{"compound": "yellow TlI", "method": "revPBE", "energy of formation [eV/atom]": -0.92, "experimental value": "formation enthalpy = -123.8 kJ/mol (298 K)"}